Calculated properties

[PBEsol] Rb4NiO4 in C2/m, Vac_Rb^× center (4-fold site), 36-atom supercell: mean outward relaxation of the nearest neighbours around the defect = 0.127 Å, max. displacement of host atoms = 0.507 Å
[r2SCAN+rVV10] Fe2Ge in I4/mmm, (100) surface, 7.6 Å film: net spin moment = 1.81 μ_B/atom
[r2SCAN+D3(BJ)] TaWS2Se2 in P3m1, Vac_Se^× center (next to 3 Ta), 24-atom supercell: mean outward relaxation of the nearest neighbours around the defect = 0.168 Å, max. displacement of host atoms = 0.404 Å
[r2SCAN+D3(BJ)] CaC12 in P6/mmm, sheet, 1 layer: density of electronic states g(E) within roughly 0.2 eV on either side of the Fermi level = 0.185 states/eV per atom